Calculated properties

V2W5, (001) thin film, film thickness ~14 Å, {310}-oriented with respect to the parent cubic axes, Ta in place of the outermost W by DFT (PBEsol) -> computed Eg 0.00 eV